Compound & Space group & Case & Method & Result \\
\hline
MoSi$_7$C$_8$ & R3m, no. 160 & +1% [0001] uniaxial strain, lateral dimensions fixed & r2SCAN & density of states N(E) averaged over approximately E$_F$ ± 0.4 eV 0.116 states/eV per atom; strain energy E$_s$ 1.801 meV atom⁻¹; tension-positive uniaxial stress 5.379 GPa \\
W$_2$ThLaB$_8$ & Amm2, no. 38 & - & r2SCAN+D3(BJ)-ATM+SOC & density of states N(E) averaged over approximately E$_F$ ± 0.4 eV 0.233 states/eV per atom \\